At the r²SCAN level, Ba3Fe2Sc2As2O5 (#139) shows a theoretical density of 5.69 g/cm3, an energy relative to competing phases of -7 meV/atom and a cohesive energy of 5.59 eV per atom.

At the r²SCAN level, AuAlWO6 (#12) shows a theoretical density of 7.27 g/cm3, an energy relative to competing phases of 63 meV/atom and a cohesive energy of 5.48 eV per atom.

According to r²SCAN, ZrNb2Fe5 (#166) has a theoretical density of 7.98 g/cm3, a cohesive energy of 5.25 eV per atom and a DOS at EF of 0.751 per eV per atom.

At the r²SCAN level, NiC (#127) shows a theoretical density of 6.36 g/cm3, a cohesive energy of 5.59 eV per atom and a DOS at EF of 0.287 per eV per atom.

According to r2SCAN+rVV10, Ni3GaP3 (#194) has a theoretical density of 6.06 g/cm3, an energy relative to competing phases of 303 meV/atom, a cohesive energy of 4.27 eV per atom and a DOS at EF of 0.48 per eV per atom.

At the r²SCAN level, FeInSn2 (#71) (no spin) shows a theoretical density of 7.83 g/cm3, a cohesive energy of 3.16 eV per atom and a DOS at EF of 0.674 per eV per atom.

At the r2SCAN+U+rVV10 level, NiSb3O6 (P-3) shows a theoretical density of 5.18 g/cm3 and an energy relative to competing phases of 96 meV/atom.

According to r2SCAN+rVV10, MgNiFeSnSe4 (P63mc) has a theoretical density of 5.92 g/cm3, an energy relative to competing phases of 118 meV/atom, a cohesive energy of 3.80 eV per atom and a DOS at EF of 0.07 per eV per atom.

According to r²SCAN, Ti3N4 (#227) has a theoretical density of 4.37 g/cm3 and a cohesive energy of 6.32 eV per atom.

At the r2SCAN+U level, FePdF4 (#147) shows a theoretical density of 5.31 g/cm3, an energy relative to competing phases of 47 meV/atom and a DOS at EF of 0.09 per eV per atom.

At the r2SCAN+rVV10 level, GeSe3S (#4) shows a theoretical density of 4.09 g/cm3, an energy relative to competing phases of 54 meV/atom and a cohesive energy of 3.20 eV per atom.

At the r²SCAN level, Cr3Ni3Pd (Cm) shows a theoretical density of 8.39 g/cm3, an energy relative to competing phases of 108 meV/atom, a cohesive energy of 4.01 eV per atom and a DOS at EF of 0.93 per eV per atom.

According to r2SCAN+U, Co4B6O13 (#217) has a theoretical density of 4.02 g/cm3 and an energy relative to competing phases of -37 meV/atom.

According to r2SCAN+U, IrV2O5 (#6) has a theoretical density of 7.49 g/cm3, an energy relative to competing phases of 58 meV/atom and a DOS at EF of 0.18 per eV per atom.

At the r²SCAN level, Au2Si3Bi (#194) shows a theoretical density of 9.20 g/cm3, an energy relative to competing phases of 290 meV/atom, a cohesive energy of 3.57 eV per atom and a DOS at EF of 0.33 per eV per atom.

At the r²SCAN level, CuZr2MoN4 (#5) shows a theoretical density of 6.68 g/cm3, an energy relative to competing phases of 94 meV/atom, a cohesive energy of 6.13 eV per atom and a DOS at EF of 0.10 per eV per atom.